Simulation summary

According to r2SCAN+rVV10, single Cd atom on freestanding pristine monolayer 1T-PtS2 (remark: this method missed its lab check; may not be converged; the highest hop lies on one face, not in the crossing) has a relative energy of the permeation transition state (reference: isolated atom) of 2.64 eV and a saddle-point energy for Cd permeation through the sheet, relative to bulk Cd of 3.97 eV.